Simulation summary

| Crystal | Space group | System | Functional | Average distance from each atom to its closest neighbor [Å] | Slab thickness between the outermost nuclei [Å] | Smallest interatomic separation [Å] |
|---|---|---|---|---|---|---|
| (1 1 0)-oriented tetragonal Fe4 Pt5 surface | I4/mmm | slab thickness = 5.7 Å | r²SCAN | 2.638 | 3.909 | 2.604 |